First-principles data

Calculations on the (001) surface of TlZnGaS4 in I-4 with HSE06, with the vacuum from r²SCAN+rVV10 yield an ionisation energy by HSE06 of 5.60 eV and an electron affinity by HSE06 of 3.49 eV.
Calculations on rhombohedral lanthanum aluminum oxide(11$\bar{2}$0) surface (against: InP) with HSE06, with the vacuum from r²SCAN yield an ionisation energy by HSE06 of 7.48 eV and an electron affinity by HSE06 of 2.17 eV.
Calculations on Na$_2$TeBr$_6$(0001) surface in R$\bar{3}$ (against: CdTe) with HSE06, with the vacuum from r²SCAN+rVV10 yield an ionisation energy by HSE06 of 7.45 eV and an electron affinity by HSE06 of 4.29 eV.
Calculations on TlIF$_4$(001) surface in P4/m (against: CdTe) with HSE06, with the vacuum from r²SCAN+rVV10 yield an ionisation energy by HSE06 of 6.33 eV and an electron affinity by HSE06 of 2.52 eV.
With HSE06, with the vacuum from r²SCAN+rVV10, we obtain for Tl$_2$Cu$_2$ThSe$_4$(001) surface in C2/m an ionisation energy by HSE06 of 4.29 eV and an electron affinity by HSE06 at the most stable face of 2.54 eV.
Experimentally, AlSb (phase not stated) has an ionisation energy of 5.22 eV (photothreshold). Experimentally, AlSb (zincblende, F-43m) has an electron affinity of 3.64 eV (298 K). With HSE06, with the vacuum from r²SCAN+rVV10, we obtain for wurtzite aluminium antimonide(10$\bar{1}$0) surface an ionisation energy by HSE06 of 5.11 eV and an electron affinity by HSE06 of 3.47 eV.
With HSE06, with the vacuum from r²SCAN, we obtain for double perovskite strontium aluminum tantalate(100) surface in Fm$\bar{3}$m (against: InP) an ionisation energy by HSE06 of 5.91 eV and an electron affinity by HSE06 of 0.67 eV.
With HSE06, with the vacuum from r²SCAN+rVV10, we obtain for zirconium chloronitride(0001) surface in R$\bar{3}$m an ionisation energy by HSE06 of 7.26 eV and an electron affinity by HSE06 of 4.52 eV.
Calculations on Mg$_2$GaSbO$_6$(11$\bar{2}$0) surface in R3 (against: GaAs) with HSE06, with the vacuum from r²SCAN+rVV10 yield an ionisation energy by HSE06 of 9.07 eV and an electron affinity by HSE06 of 4.55 eV.
Calculations on potassium metaantimonate(0001) surface in R$\bar{3}$ with HSE06, with the vacuum from r²SCAN+rVV10 yield an ionisation energy by HSE06 of 4.91 eV and an electron affinity by HSE06 at the most stable face of 0.00 eV.
With HSE06, with the vacuum from r²SCAN+rVV10, we obtain for Tl$_2$CuPS$_4$(010) surface in C222 an ionisation energy by HSE06 of 4.30 eV and an electron affinity by HSE06 at the most stable face of 2.57 eV.
With HSE06, with the vacuum from r²SCAN, we obtain for cadmium orthogermanate(010) surface in Pna2$_1$ an ionisation energy by HSE06 of 8.63 eV and an electron affinity by HSE06 of 6.11 eV.
Calculations on indium oxide chloride(001) surface in P4/nmm with HSE06, with the vacuum from r²SCAN+rVV10 yield an ionisation energy by HSE06 of 9.15 eV and an electron affinity by HSE06 at the most stable face of 7.60 eV.
With HSE06, as a correction to r²SCAN+rVV10, we obtain for ZnIn$_2$TeS$_3$(001) surface in P2/m an ionisation energy by HSE06 of 6.17 eV.
Calculations on indium antimonate(100) surface in Cmmm with HSE06, with the vacuum from r²SCAN+rVV10 yield an ionisation energy by HSE06 of 8.71 eV and an electron affinity by HSE06 of 6.15 eV.
Calculations on the (001) surface of InOI in Pmmn with HSE06, with the vacuum from r²SCAN+rVV10 yield an ionisation energy by HSE06 of 6.37 eV and an electron affinity by HSE06 at the most stable face of 4.16 eV.
With HSE06, with the vacuum from r²SCAN+rVV10, we obtain for Sb$_2$Te$_5$O$_{16}$F$_8$(100) surface in P2$_1$/c an ionisation energy by HSE06 of 10.73 eV and an electron affinity by HSE06 at the most stable face of 7.35 eV.
With HSE06, with the vacuum from r²SCAN+rVV10, we obtain for the (001) surface of Be2SiAs2I2 in P-4m2 an ionisation energy by HSE06 of 5.65 eV and an electron affinity by HSE06 at the most stable face of 3.88 eV.
With HSE06, with the vacuum from r²SCAN+rVV10, we obtain for TlCuHfSe$_3$(010) surface in Cmcm an ionisation energy by HSE06 of 4.26 eV and an electron affinity by HSE06 at the most stable face of 3.01 eV.
Calculations on chalcopyrite copper aluminium diselenide(110) surface (against: water) with HSE06, with the vacuum from r²SCAN+rVV10 yield an ionisation energy by HSE06 of 5.97 eV and an electron affinity by HSE06 of 3.49 eV.
Calculations on the (001) surface of KAg2TaS4 in I-42m with HSE06, with the vacuum from r²SCAN+rVV10 yield an ionisation energy by HSE06 of 6.53 eV and an electron affinity by HSE06 at the most stable face of 3.70 eV.
Calculations on the ScInF6(001) surface in P2/c, no. 13 (against: InP) with HSE06, with the vacuum from r²SCAN+rVV10 yield an ionisation energy by HSE06 of 10.75 eV and an electron affinity by HSE06 of 2.84 eV.
Calculations on AgCuAl$_2$Te$_4$(110) surface in I$\bar{4}$ with HSE06, with the vacuum from r²SCAN+rVV10 yield an ionisation energy by HSE06 of 5.54 eV and an electron affinity by HSE06 at the most stable face of 3.22 eV.
Calculations on cadmium(II) chloride(0001) surface in R$\bar{3}$m with HSE06, with the vacuum from r²SCAN+rVV10 yield an ionisation energy by HSE06 of 8.83 eV and an electron affinity by HSE06 at the most stable face of 3.91 eV.